Task: estimate the LAK with a full core hole on r²SCAN geometries result for an O atom (neighbours In at 2.01 Å (which has 4 O), In at 2.14 Å (5 O), In at 2.24 Å (6 O); 2.52 Å from the defect) at an O vacancy (charge 0; the missing O was bonded to 2 In and 1 Ga; nearest metals In at 1.6 Å, Ga at 1.7 Å, In at 2.2 Å, In at 3.1 Å and Zn at 3.5 Å) in amorphous oxide with a metal composition of In:Ga:Zn = 3:1:1 (1 eV broadening, energy scale calibrated to ZnO's measured peak) (remark: such values missed their lab check; a learned potential made the glass).
Answer: onset of the O K-edge absorption (where the cross-section reaches 0.25 Mb) 530.83 eV, centroid of the O K-edge absorption (over 528 to 548 eV) 538.17 eV, peak energy of the O K-edge absorption (1st of 3 peaks) 533.4 eV, peak energy of the O K-edge absorption (2nd of 3 peaks) 539.8 eV and peak energy of the O K-edge absorption (3rd of 3 peaks) 546.5 eV

Task: estimate the r2SCAN meta-GGA result for substitutional O on the As site at the Ga core of the vacancy Frank partial in GaAs [#216] (Burgers vector 1/3⟨111⟩, line along ⟨110⟩, fault plane (111), lowest core structure found, one defect per 16.0 Å of line) (remark: this method missed its lab check in Si; includes the potential of a charged line, which depends on the cell).
Answer: binding energy to the dislocation (positive if they attract, Fermi level 0.09 eV above the valence band) 0.94 eV and binding energy to the dislocation (positive if they attract, Fermi level 0.85 eV above the valence band) 1.43 eV

Task: estimate the DD-RSH-CAM result for Re_Nb in ferroelectric NbLiO3 [#161] (remark: spin-orbit coupling matters here, and is left out; less sure for a partly filled d or f shell; the carriers may be the host's own; a charge may not be stable).
Answer: transition level above valence band (-1/-3) 5.41 eV, transition level below conduction band (-1/-3) 0.78 eV, transition level above valence band (-3/-4) 5.64 eV and transition level below conduction band (-3/-4) 0.56 eV

Q: What does r²SCAN molecular dynamics give for one impact of a neutral 25 eV Ar atom on H-terminated Si(111) with 7.8 H per nm² replaced by Cl (incident along the normal, on a line that passes 1.72 Å from Cl 2.1 Å above the top and 1.72 Å from Si at the top, slab at 0 K) (remark: one trajectory, not a mean)?
A: The greatest depth of the Ar (below the host's highest atom, negative above it) is 2.31 Å, the closest approach of the projectile to any Cl atom is 2.03 Å, the closest approach of the projectile to any Si atom is 1.92 Å, the greatest recoil energy of any of the slab's Si atoms is 1.72 eV and the greatest recoil energy of any of the slab's Cl atoms is 4.12 eV.

Task: estimate the r2SCAN meta-GGA result for tetragonal (P42/nmc) Hf0.5Zr0.5O2 with Si on 6.25% of the cation sites and uncompensated vacancies on 1.56% of the O sites (stress-free, one quasi-random Hf15Zr15Si2O63 cell) (remark: the same calculation in r2SCAN+rVV10 missed its lab check; the tetragonal cell is distorted, and is tetragonal only on average).
Answer: energy relative to the polar Pca21 phase -12.7 meV per formula unit

Task: estimate the r²SCAN on HSE06 geometries result for the H_i-Ta_Hf associate in ferroelectric orthorhombic HfO2 (charge -3, spin 1/2, about C1 symmetry, nucleus: Hf with 7 O at 2.04 to 2.27 Å, 3.47 Å from the atom with the most spin) (remark: the electron may be partly the host's own).
Answer: net spin on the atom (in its Voronoi cell) 0.003 electrons

Task: estimate the HSE06 hybrid DFT result for O vacancy in the vicinity of the a-SiO2/a-Y2O3 interface (5.6 Å into the amorphous SiO2 from interface 1, at a site bonded to 2 Si) (remark: one site in one model; a metastable level; includes a wider rearrangement of the stack; this method missed its lab check).
Answer: transition level above valence band of amorphous Y2O3 (+1/0) 0.65 eV, transition level below conduction band of amorphous Y2O3 (+1/0) 4.50 eV, transition level above valence band of amorphous SiO2 (+1/0) 2.08 eV and transition level below conduction band of amorphous SiO2 (+1/0) 5.39 eV

Task: estimate the DFT (PBEsol) result for tetragonal P42/nmc Hf0.25Zr0.75O2 with Ca substituting 6.25% of the cation sites and charge-compensating vacancies on 3.12% of the O sites (stress-free, one quasi-random Zr23Hf7Ca2O62 cell) (remark: the same calculation in r2SCAN+rVV10 missed its lab check; the tetragonal cell is distorted, and is tetragonal only on average).
Answer: mean static permittivity (at fixed strain) 35.7, lowest principal static permittivity (at fixed strain) 27.8, middle principal static permittivity (at fixed strain) 32.1 and highest principal static permittivity (at fixed strain) 47.2

Task: estimate the r2SCAN meta-GGA result for a near-interfacial As-centered dangling bond (back-bond atoms: 2 Ga) in Al2O3-covered, As-terminated GaAs(001) (0.7 Å into the GaAs from interface 1, the upper As-terminated (001) face of GaAs against Al2O3, total charge 0, reaction: among the atoms of As• + HCl, a step that breaks Cl-H and forms As-H and Al-Cl) (remark: one path at one site in one model; a more direct path may be much lower; not checked against measurements).
Answer: forward barrier 0.18 eV

Q: What does HISS give for an O vacancy near the interface of monoclinic HfO2(001) on amorphous SiO2 (2.0 Å into the amorphous SiO2 from interface 1) (remark: one site in one model; a nearby site is lower; a lower state of another sort isn't counted; the same calculation in HSE06 missed its lab check)?
A: The transition level above valence band of monoclinic HfO2 (+2/0) is 4.91 eV.

Task: estimate the r2SCAN meta-GGA result for Co diffusion along the coincidence interface of Ru(0001) with Si-terminated 3C-SiC(111) (matched at 4:3 surface cells, rotated by 30°, SiC strained by 1.4% and 1.4%) (remark: this method missed its lab check; an idealized interface).
Answer: migration barrier of the pair of substitutional Co and a vacancy on Ru sites (along [2-1-10]) 1.70 eV, migration barrier of the pair of substitutional Co and a vacancy on Ru sites (along [01-10]) 1.70 eV, migration barrier of the Co interstitial or interstitialcy (along [2-1-10]) 1.06 eV and migration barrier of the Co interstitial or interstitialcy (along [01-10]) 1.06 eV

Q: What does HSE06 hybrid DFT give for Li on Zn's site next to Li on Zn's site in InGaZnO4 [P2/m] (with its cations ordered, net spin 0 μB at charge 0 and 1 μB at charge -1, in a metastable form at charge -1) (remark: one vibration describes it poorly; such values missed their lab check)?
A: The effective phonon energy (charge 0, along the 0/-1 configuration coordinate) is 76 meV and the effective phonon energy (charge -1, along the 0/-1 configuration coordinate) is 43 meV.

Q: What does rev-vdW-DF2 give for CH3CHOH on Mo(110) precovered with 1.7 ethylbenzene molecules per nm² (1.75 nm² cell, PhEt: ethylbenzene) (remark: the search may have missed a lower arrangement of the layer)?
A: The net Bader charge on the adsorbate is -0.56 e, the work function change on adsorption is -0.15 eV and the highest harmonic wavenumber of the adsorbate is 3529 cm-1.

Task: estimate the r²SCAN+rVV10 result for the reaction O-H* + Si2Cl6 → O-Si(SiCl3)Cl2* + HCl (first ligand exchange; SiCl3 = trichlorosilyl) on 4H-SiC(0001), with one OH on each top Si atom (0.98 nm² cell) (remark: on the hexagonally stacked one of this polytype's two terraces).
Answer: change in the cell's outward dipole (after the step, with any gaseous product gone, from the surface before the step) -0.35 e Å

Task: estimate the r2SCAN meta-GGA result for dissolved Au in TaN [P-6m2] (rich limits set by the pure elements or spontaneous vacancies, ignoring other compounds) (remark: not checked against measurements).
Answer: equilibrium activation energy of diffusion as an interstitial, from its most stable site (Ta-rich) 10.96 eV and equilibrium activation energy of diffusion as an interstitial, from its most stable site (N-rich) 13.62 eV

Task: estimate the HSE06 on r²SCAN geometries result for an In atom (bonded to 5 O and 1 H; to 5 O without the defect; 1.93 Å from the defect) at interstitial H (charge -1; as H on metal; nearest metals Ga at 1.6 Å, In at 1.9 Å, Zn at 2.7 Å, Zn at 3.0 Å and Ga at 3.2 Å) in amorphous oxide with a metal composition of In:Ga:Zn = 2:1:3 (remark: such values missed their lab check, which had only other elements; a learned potential made the glass; usually not the lowest form at this charge).
Answer: quadrupole coupling C_Q of ¹¹⁵In 276 MHz

Task: estimate the ωB97M-V/SMD//B3LYP-D4 result for the aqueous oxidation of the Si-Si bond of SiH(SiH3)(OH)-SiH3 (a cluster model of silicon) by H2SO5 (3 further explicit waters, etchant at 1 mol/L, its parts already together, multistep oxidation) (remark: this method missed its lab check; probably too high, as this functional overestimates saddles with a long O-O bond).
Answer: gas-phase electronic part of the Gibbs energy barrier at 25 °C 78.1 kJ/mol, continuum solvation part of the Gibbs energy barrier at 25 °C -30.8 kJ/mol, zero-point part of the Gibbs energy barrier at 25 °C -3.3 kJ/mol, thermal enthalpy part of the Gibbs energy barrier at 25 °C 3.7 kJ/mol and entropic (-TΔS) part of the Gibbs energy barrier at 25 °C 44.3 kJ/mol

Task: estimate the rev-vdW-DF2 result for SiHCl3* → SiHCl2* + Cl* on F-precovered, Si-terminated TaSi2(10-12) (15.7 F/nm²) (1.53 nm² cell) (remark: this method missed its lab check on clean surfaces' barriers; the surface itself rearranges; the layer rearranges into a lower form than its reference; the layer has a lower arrangement that the search missed; counts from the reactant's rearranged layer; the top may be too high, as its layer is in a higher form than the reactant's; the search may have missed a lower arrangement of the layer; may include a further rebuilding of the surface; further bonds break past the saddle).
Answer: activation barrier from the adsorbed reactant 2.72 eV

Q: What does RPBE//rev-vdW-DF2 give for *AlH2Br → *AlH2 + *Br over W(110) (remark: this method puts whole depositions too far uphill)?
A: The reaction energy (each species adsorbed separately) is 0.12 eV.

Task: estimate the r²SCAN+rVV10 result for the band of the antisymmetric Al-O stretch of OH bonded to Al (one mode per cell) at the reacting site before the step Al-O-H* + HfCl4 → Al-O-HfCl3* + HCl (earlier: AlMe3 monomer binds at O-H and loses Me as CH4, then H2O replaces the grafted group's Me with OH, releasing CH4 (twice)) on α-cristobalite SiO2(101) with 4.9 single silanols per nm² (1.6 nm² cell).
Answer: mean length of the stretching bonds 1.723 Å, Cartesian force constant between the bond's two atoms (along the bond) 20.5 eV/Å² and share of the named motion in the band 61 %

Task: estimate the HISS result for the H_i-Zn_In associate in bixbyite In2O3 [#206] (on the In site with 6 O neighbours at a mean 2.19 Å, net spin 1 μB at charge +1 and 0 μB at charge 0, in a metastable form at charge +1) (remark: the host itself traps this carrier about as well; this method missed its lab check).
Answer: transition level above valence band (+1/0) 0.78 eV and transition level below conduction band (+1/0) 2.76 eV

Q: What does r2SCAN meta-GGA give for an O atom (bonded to 1 Ga and 3 Zn at 1.89 to 2.09 Å) (the 2nd highest in coupling of 3 such) in amorphous ternary oxide containing gallium and zinc in a mole ratio of 1 to 2 (defect-free, quenched sample 5) (remark: such values missed their lab check; a learned potential made the glass)?
A: The quadrupole coupling C_Q of ¹⁷O is 2.33 MHz and the field-gradient asymmetry η is 0.88.

Q: What does r2SCAN meta-GGA give for an In atom (bonded to 6 O; 2.93 Å from the defect) at interstitial H (charge +1; as a hydroxyl; nearest metals In at 2.5 Å, Ga at 2.6 Å, In at 2.6 Å, Ga at 2.8 Å and In at 2.8 Å) in amorphous ternary oxide containing indium and gallium in a mole ratio of 2 to 1 (remark: such values missed their lab check, which had only other elements; a learned potential made the glass)?
A: The quadrupole coupling C_Q of ¹¹⁵In is 136 MHz and the field-gradient asymmetry η is 0.50.

Q: What does HSE06 ΔSCF on r²SCAN geometries give for the nearest metal to an H on metal at interstitial H (charge -1) in amorphous oxide with a metal composition of In:Ga:Zn = 1:1:4 (remark: not checked against measurements; a learned potential made the glass; without the cell's charged background, about 0.2 eV higher per unit of positive charge; some sites include a lasting rearrangement of the glass; most sites probably have a lower form)?
A: The core-level Zn 2p binding-energy shift (relative to its element's mean in the defect-free film, mean over 17 sites where that is Zn) is 0.11 eV, the core-level Zn 2p binding-energy shift (relative to its element's mean in the defect-free film, lowest of 17 sites where that is Zn) is -0.27 eV and the core-level Zn 2p binding-energy shift (relative to its element's mean in the defect-free film, highest of 17 sites where that is Zn) is 0.49 eV.